First-principles data

stannite Ag2ZnSnS4, spin-restricted
functional: DFT (r2SCAN)
average volume per atom: 23 Å³ per atom

AgPbI3 (space group No. 11)
functional: r²SCAN+rVV10
average volume per atom: 38 Å³ per atom

ScGeSi (space group Cmcm)
functional: r²SCAN+rVV10
average volume per atom: 17 Å³ per atom

Er2MgSe4 (space group No. 227)
functional: r²SCAN+rVV10
average volume per atom: 27 Å³ per atom